| Formula | Symmetry | Method | Electronic density of states at the Fermi level N(E_F) [per eV per atom] |
|---|---|---|---|
| Y2Mn3Si5 | P4/mnc | r²SCAN | 0.41 |
| strontium iridium boride (SrIr₂B₂) | Fddd | r²SCAN | 0.17 |
| barium chromium palladium arsenide (BaCrPdAs₂) | I4̄m2 | r²SCAN | 0.60 |
| intermetallic BaPt₂Zn | R3̄m | r²SCAN | 0.49 |
| yttrium nickel silicide (YNi₉Si₃) | C2/m | r²SCAN | 0.64 |
| intermetallic Y₃MgPd₄ | P4/mmm | r²SCAN | 0.48 |
| magnesium platinum silicide (MgPt₅Si) | P4/mmm | r²SCAN | 0.60 |
| titanium ruthenium sulfide (Ti₃RuS₆) | R3̄ | r²SCAN | 0.52 |
| ZrZn22 | Fd-3m | r²SCAN | 0.15 |
| intermetallic Dy₅Ga₃ | I4/mcm | r²SCAN | 0.72 |
| intermetallic Sc₄PdGaAl₂ | R3̄m | r²SCAN | 0.53 |
| intermetallic Mg₈Pd₂In | C2/m | r²SCAN | 0.33 |
| intermetallic BaSr₂Au₄ | I4̄2d | r²SCAN | 0.40 |
| Sc₄Si₂N | I4/mmm | r²SCAN | 0.73 |
| intermetallic Sc₂ZrZn | Imm2 | r²SCAN | 0.97 |
| intermetallic CaAgBi | Pnma | r2SCAN+rVV10 | 0.004 |